DFT results

When a neutral cobalt monovacancy in monoclinic AlCo₃Nb₂₀Pt₆ [P2/m] is calculated with r2SCAN, the change of the net moment by a vacancy is 1.41 μB.
When a neutral titanium monovacancy in monoclinic O₂₀SbTi₆Zr₃ [P2] is calculated with r2SCAN, the change of the net moment by a vacancy is 0.00 μB.